According to r2SCAN, In3Pt2RhLa3 [P-62m, No. 189] has a states at the Fermi level of 0.72 per eV per atom. At the r2SCAN level, Cr2FeTe4 [C2/m, No. 12] shows a states at the Fermi level of 0.30 per eV per atom. At the r2SCAN level, MnCuTe3 [P-1, No. 2] shows a states at the Fermi level of 0.55 per eV per atom. At the r2SCAN level, Au5Cu2Sr4 [P2/m, No. 10] shows a states at the Fermi level of 0.29 per eV per atom. At the r2SCAN level, Sc2Pt3Al5 [Cmc21] shows a states at the Fermi level of 0.42 per eV per atom. At the r2SCAN level, MnUAsN [P4/nmm, No. 129] shows a states at the Fermi level of 0.46 per eV per atom. According to r2SCAN, Ag4NiLa5 [P4/mmm, No. 123] has a states at the Fermi level of 0.87 per eV per atom. At the r2SCAN level, Pd2Sr3 [P4/mbm, No. 127] shows a states at the Fermi level of 0.20 per eV per atom. At the r2SCAN level, Zn6Fe2Mn [C2/m, No. 12] shows a states at the Fermi level of 0.32 per eV per atom. According to r2SCAN, TiPd12Sn3 [P4/mmm] has a states at the Fermi level of 0.23 per eV per atom. According to r2SCAN, Ti5Si [Cmmm, No. 65] has a states at the Fermi level of 0.73 per eV per atom. According to r2SCAN, RhNi2Se4 [P-1, No. 2] has a states at the Fermi level of 0.47 per eV per atom. According to r2SCAN, MnPd3Sb [P4/mmm] has a states at the Fermi level of 0.63 per eV per atom. According to r2SCAN, In4Ni8Ca3 [P6_3mc, No. 186] has a states at the Fermi level of 0.66 per eV per atom. According to r2SCAN, ZnRhCe [Pnma, No. 62] has a states at the Fermi level of 0.91 per eV per atom. According to r2SCAN, GaSc3N [Pm-3m, No. 221] has a states at the Fermi level of 0.44 per eV per atom. According to r2SCAN, Rh2MoIn [P4/mmm] has a states at the Fermi level of 0.52 per eV per atom. According to r2SCAN, NiMn2Se4 [C2/m] has a states at the Fermi level of 0.32 per eV per atom. According to r2SCAN+rVV10, Tl4As [P4/nbm, No. 125] has a states at the Fermi level of 0.35 per eV per atom. At the r2SCAN level, ThGeN [P2_1/m, No. 11] shows a states at the Fermi level of 0.35 per eV per atom. According to r2SCAN, Fe10W2Y [Immm, No. 71] has a states at the Fermi level of 0.51 per eV per atom. According to r2SCAN, MnCu4Ga [Cmmm] has a states at the Fermi level of 0.28 per eV per atom. At the r2SCAN level, LaMg8Ir4 [I4/mmm] shows a states at the Fermi level of 0.46 per eV per atom. At the r2SCAN level, Co2WTi3 [P4/mmm, No. 123] shows a states at the Fermi level of 0.71 per eV per atom.